Simulation summary

| Crystal | Case | Theory | Remark | Zn 2p3/2 chemical shift referenced to the substrate's own Zn 2p3/2 line [eV] |
|---|---|---|---|---|
| hydroxyl-terminated wurtzite ZnO(0001) with bridging OH at a surface density of 5.6 nm⁻² | Zn atom (in C2H5Zn; bonded to C, and to 2 O of the surface) of reacted ZnEt2 (split into C2H5Zn (on O) and C2H5 (on Zn)), surface concentration Γ = 0.92 nm⁻² | HSE06 ΔSCF on r²SCAN+rVV10 geometries | its lab check passed, but had no case like this; the slab has an unscreened polarization field; the slab's own field lowers the top's lines by roughly 0.2 eV against the substrate's; other products may be lower | 0.74 |